Calculated properties

Formula & Case & Theory & Remark & F_restoring on Zn at t = 73.02 fs [eV/Å] & F_restoring on Zn at t = 89.52 fs [eV/Å] & F_restoring on Zn at t = 109.02 fs [eV/Å] & F_restoring on Zn at t = 136.02 fs [eV/Å] & F_restoring on Zn at t = 175.02 fs [eV/Å] & F_restoring on Zn at t = 235.02 fs [eV/Å] \\
\hline
rearranged form of amorphous InGaZnO4 with OH, then modified (OH replaced by Br: 3.4 per nm²) & recoil ejection of Zn from the surface, kick along the outward normal to the Zn atom, which has 3 Zn-O and 1 Zn-Br bonds to the surface and lies 1.80 Å below the highest atom, 1.16 nm² cell at 0 K, one trajectory after a recoil of 13.34 eV & r2SCAN molecular dynamics & a learned potential made the glass & 2.60 & 2.04 & 2.14 & 1.14 & 0.79 & 0.23 \\